First-principles data

gallium(III) nitride, gallium vacancy next to substitutional oxygen on the nitrogen site, charge +1, spin 3/2, about Cs symmetry by DFT-HSE06 (remark: a state with opposed spins is lower; the ground state is unsure) → N↑ − N↓ summed over all Ga atoms -0.03 electrons, N↑ − N↓ summed over all N atoms 3.02 electrons, N↑ − N↓ summed over all O atoms 0.01 electrons